| crystal | symmetry | system | theory | remark | substitution energy [eV] |
|---|---|---|---|---|---|
| FrPbSb | C2/m | Te substituting for Sb, 1 in 12 | hybrid DFT (HSE06) | doubtful: it includes the strain energy of another functional's geometry | -0.63 |
| NbRu2Al | Fm-3m | Mo on the Nb site (Mo_Nb), 1 in every 8 substituted | OFR2 | doubtful: it includes the strain energy of another functional's geometry | 1.39 |
| GeSb4S7 | P-3m1 | Ag substituting for Ge, 1 in 4 | rev-vdW-DF2 | doubtful | 0.59 |
| MoP | P3m1 | Fe on the Mo site (Fe_Mo), 1 in every 18 substituted | DFT (r2SCAN) | - | 1.42 |
| CuAu-type NbIr | - | Be on the Ir site (Be_Ir), 1 in every 16 substituted | MACE-MPA-0 (machine-learned potential) | - | 1.22 |
| LiScPdSn | F-43m | Tl on the Sn site (Tl_Sn), 1 in every 8 substituted | DFT-PBEsol | - | 1.14 |
| 4Ha-NbSe2 | - | P on the Se site (P_Se) (site 1 of 4), 1 in every 24 substituted | PET-OMat-S (machine-learned potential) | doubtful: it includes the strain energy of another functional's geometry | 1.33 |
| Fe7CoB4 | Amm2 | Cr on the Fe site (Cr_Fe) (site 2 of 5), 1 in every 21 substituted | DFT (r2SCAN) | - | 0.55 |
| InGa2As3 | C2221 | Pb on the In site (Pb_In), 1 in every 4 substituted | DFT (r2SCAN) | doubtful | 1.42 |
| orthorhombic PtSi | Pnma | Na substituting for Si, 1 in 16 | rev-vdW-DF2 | doubtful: it includes the strain energy of another functional's geometry | 0.72 |
| MoSi2-type Ti2Pd | I4/mmm | Na substituting for Ti, 1 in 18 | hybrid DFT (HSE06) | doubtful | 3.00 |
| MgScPt4Si2 | Amm2 | Pd on the Pt site (Pd_Pt) (site 2 of 2), 1 in every 12 substituted | hybrid DFT (HSE06) | - | 0.26 |
| Sc2AuAl3 | R-3m | In substituting for Au, 1 in 8 | DFT-PBEsol | - | 1.40 |
| In3GaAl2N6 | C2 | Cd on the Al site (Cd_Al), 1 in every 8 substituted | hybrid DFT (HSE06) | doubtful: a missing or small moment may come from starting with too little spin, or none | 6.10 |
| SiP2O7 | P21/c | Ga on the Si site (Ga_Si), 1 in every 4 substituted | DFT (r2SCAN) | - | 4.42 |
| TaWS2Se2 | R3m | Te substituting for Se (next to 3 W), 1 in 8 | DFT (LDA) | doubtful: it includes the strain energy of another functional's geometry | 0.83 |
| SrZnF5 | C2/c | La on the Sr site (La_Sr), 1 in every 4 substituted | OFR2 | doubtful: it includes the strain energy of another functional's geometry | -5.02 |
| Cu2ZnAlSe4 | I-42m | Ga on the Al site (Ga_Al), 1 in every 4 substituted | r²SCAN+rVV10+SOC | - | 0.68 |
| La2Au4Ga3Si | C222 | Cu on the Au site (Cu_Au) (site 1 of 3), 1 in every 12 substituted | r²SCAN+D4+SOC | doubtful: it includes the strain energy of another functional's geometry | 0.68 |
| Nb2Ni2GeSi | P4mm | Ti substituting for Nb (next to 4 Ge, 4 Nb, 4 Ni and 1 Si), 1 in 8 | BEEF-vdW | - | -0.28 |
| RuIr3 | P63/mmc | Co substituting for Ir, 1 in 18 | MACE-MPA-0 (machine-learned potential) | - | 0.03 |
| Ca2Ru3CoGe4 | P-4m2 | Fe on the Ru site (Fe_Ru) (site 1 of 3), 1 in every 9 substituted | DFT (r2SCAN) | - | 1.15 |
| Hf2Zn3Ga | Fmmm | In on the Zn site (In_Zn) (site 2 of 2), 1 in every 18 substituted | DFT-PBEsol | - | 0.49 |
| orthorhombic LaVO3 | - | Cl on the O site (Cl_O) (5-fold site), 1 in every 24 substituted | hybrid DFT (HSE06) | not the ground state | 4.27 |
| TaNi2Te3 | - | Co on the Ni site (Co_Ni) (9-fold site) in a sheet, 1 in every 12 substituted | WC | doubtful: it includes the strain energy of another functional's geometry | 0.36 |
| Y2RuNi | P4/mmm | Hf substituting for Y, 1 in 16 | N12 | - | -0.53 |
| ZnTa2O6 | P42/mnm | Ge substituting for O (site 1 of 2), 1 in 24 | r²SCAN+D3(BJ) | - | 8.72 |
| IrB | P-6m2 | C on the B site (C_B), 1 in every 18 substituted | r²SCAN+SOC | doubtful: it includes the strain energy of another functional's geometry | 2.64 |
| CsCl-type LiPb | - | In on the Pb site (In_Pb), 1 in every 16 substituted | DFT-PBEsol | - | 0.07 |
| LiFeSn2O6 | C2/c | Cd on the Fe site (Cd_Fe), 1 in every 4 substituted | DFT-PBEsol | not the ground state; doubtful: the cell isn't fully relaxed | 0.87 |
| PtAg2Cu3 | Cm | Au on the Pt site (Au_Pt), 1 in every 9 substituted | r²SCAN+SOC | doubtful: it includes the strain energy of another functional's geometry | 0.39 |
| LiMnPO5 | P-1 | N on the P site (N_P), 1 in every 4 substituted | DFT-PBEsol | - | 9.06 |